As measured, Ag3Sn (Pmmn) at ambient pressure has a band gap of 0 eV (a metal, no gap). We ran DFT (LDA) on Ag3Sn (space group P-6m2) (under 10 GPa) and found that its computed band gap is 0.00 eV.
When ZrHfGe2Si2 (space group C2) (-2.25% strain applied along the [001] axis) is calculated with DFT (r2SCAN), the computed band gap is 0.00 eV.